First-principles data

1. C12H10ClN3O4 (P-1, No. 2): HSE06 calculated minimum direct energy gap 3.05 eV, calculated band gap with SOC 3.03 eV
2. ordered Na0.5Li0.5AgI2 (I-4, No. 82): HSE06 calculated minimum direct energy gap 3.65 eV, calculated band gap with SOC 3.36 eV, calculated spin-orbit-corrected direct band-gap energy 3.36 eV
3. RbCuMgF6 (Imma, No. 74): r2SCAN calculated minimum direct energy gap 1.76 eV
4. Sr3CaIrO6 (R-3c, No. 167): HSE06 calculated minimum direct energy gap 1.41 eV
5. thallium hexafluoroantimonate (R-3m, No. 166): HSE06 calculated minimum direct energy gap 5.87 eV, calculated band gap with SOC 5.58 eV, calculated spin-orbit-corrected direct band-gap energy 5.82 eV
6. CdIn2TiO6 (R3, No. 146): r2SCAN calculated minimum direct energy gap 2.89 eV
7. C9H25NOPbSi2 (P-1, No. 2): r2SCAN+rVV10 calculated minimum direct energy gap 3.63 eV, calculated band gap with SOC 3.43 eV
8. Ag3Pd3RhO8 (P-1, No. 2): HSE06 calculated minimum direct energy gap 1.19 eV